Calculated properties

In4Al5As9 in I-4m2
functional: DD-r2SCANH with spin-orbit coupling
E_g^dir − E_g (DD-r2SCANH): 0.00 eV

perovskite SrBiO3
functional: DD-r2SCANH with spin-orbit coupling
E_g^dir − E_g (DD-r2SCANH): 0.80 eV

ordered BeSn0.5Si0.5As2 in #82
functional: DD-r2SCANH with spin-orbit coupling
E_g^dir − E_g (DD-r2SCANH): 0.44 eV

Ba7I2F12 in #164
functional: DD-r2SCANH with spin-orbit coupling
E_g^dir − E_g (DD-r2SCANH): 0.00 eV

Zn2BeWN4 in #82
functional: DD-r2SCANH with spin-orbit coupling
E_g^dir − E_g (DD-r2SCANH): 0.33 eV

Ba3W2O9 in #167
functional: DD-r2SCANH with spin-orbit coupling
E_g^dir − E_g (DD-r2SCANH): 0.04 eV

Rb2CuVTe4 in #70
functional: DD-r2SCANH with spin-orbit coupling
E_g^dir − E_g (DD-r2SCANH): 0.16 eV

BaPa2O6 in #12
functional: DD-r2SCANH with spin-orbit coupling
E_g^dir − E_g (DD-r2SCANH): 0.09 eV

RbCu2TaTe2Se2 in #40
functional: DD-r2SCANH with spin-orbit coupling
E_g^dir − E_g (DD-r2SCANH): 0.06 eV

LiCuTe in F-43m
functional: DD-r2SCANH with spin-orbit coupling
E_g^dir − E_g (DD-r2SCANH): 0.00 eV

TlCl3 (thallium trichloride) in #58
functional: DD-r2SCANH with spin-orbit coupling
E_g^dir − E_g (DD-r2SCANH): 0.03 eV

Sr3PbSe4 in #63
functional: DD-r2SCANH with spin-orbit coupling
E_g^dir − E_g (DD-r2SCANH): 0.00 eV